DFT results

When HgZn5S6 in P3m1 is calculated with revPBE, the electron effective mass m* is 0.15 m_e.

When SnSi5Ge6 in Cm is calculated with vdW-DF-cx (remark: doubtful: the gap is so narrow that the bands may be inverted), the electron effective mass m* is 0.10 m_e.